DFT results

Compound; Space group; Case; Functional; Remark; Surface formation energy [J m-2]
CuGa₂AsSe₂(010) surface; Cmc2₁; slab thickness = 10.3 Å; SG4; doubtful: it includes the strain energy of another functional's geometry; 0.3